Q: What does GGA-PBEsol give for the (10-10) surface of cesium indium bismuth iodide Cs2InBiI6 in R-3 (10.2 Å thick layer)?
A: The specific surface energy is 0.1 J m-2.

Task: estimate the GGA-PBEsol result for the (100) surface of Pb2SeTe in Pmn21 (11.4 Å thick layer).
Answer: specific surface energy 0.4 J m-2

Task: estimate the HISS result for the (100) surface of SrLa2Sn2 in P4/mbm (13.5 Å film) (remark: doubtful: it includes the strain energy of another functional's geometry).
Answer: specific surface energy 1.1 J m-2

Q: What does HSE give for the (100) surface of Nb-Co compound Nb8Co in I4/mmm (19.2 Å thick layer) (remark: doubtful: it includes the strain energy of another functional's geometry)?
A: The specific surface energy is 2.8 J m-2.

Task: estimate the MACE-MPA-0 (machine-learned potential) result for the (101) surface of Ir-Rh compound Ir2Rh in P4/mmm (10.5 Å thick layer).
Answer: specific surface energy 2.8 J m-2

Q: What does r²SCAN+D3(BJ)-ATM give for the (100) surface of barium calcium telluride BaCaTe4 in P4/nbm (3.4 Å thick layer)?
A: The specific surface energy is 0.6 J m-2.

Q: What does PET-OMat-S (machine-learned potential) give for the (110) surface of Ti4IrCo in P4/mmm (8.5 Å film)?
A: The specific surface energy is 1.8 J m-2.

Task: estimate the vdW-DF3-opt1 result for the (010) surface of SrGaBi in Pnma (9.7 Å film) (remark: doubtful: it includes the strain energy of another functional's geometry).
Answer: specific surface energy 0.7 J m-2

Task: estimate the GGA-PBEsol result for the (001) surface of NbGa in I41/amd (14.8 Å film).
Answer: specific surface energy 2.4 J m-2

Q: What does LDA give for the (110) surface of Fe-Ir-Zn compound Fe2Ir3Zn in P4/mmm (5.7 Å thick layer) (remark: doubtful: it includes the strain energy of another functional's geometry)?
A: The specific surface energy is 3.5 J m-2.

Q: What does N12-SX give for the (001) surface of sodium silver chloride Na2AgCl3 in I4/mmm (8.3 Å thick layer) (remark: doubtful: it includes the strain energy of another functional's geometry)?
A: The specific surface energy is 0.2 J m-2.

Q: What does r²SCAN give for the (110) surface of epsilon-dititanium nitride (6.9 Å thick layer)?
A: The specific surface energy is 2.6 J m-2.